Simulation summary

In the lab, Mg3Sb2 (hexagonal, P-3m1) shows a formation enthalpy of -300 kJ/mol (298 K). Within r2SCAN+rVV10, Mg3Sb2 [I-42d] (no spin) is found to have a formation energy from the elements of -0.49 eV per atom.
Mg₃Sb₂As₄ [R3̄m, rhombohedral] was studied in r2SCAN+rVV10, where its formation energy from the elements equals -0.32 eV per atom.
Within r2SCAN+rVV10, Ta₇BiP [C2/m, monoclinic] is found to have a formation energy from the elements of -0.26 eV per atom.
K₃OsNb₂O₆(BO₃)₂ [Ima2, orthorhombic] was studied in HSE, where its formation energy from the elements equals -2.26 eV per atom.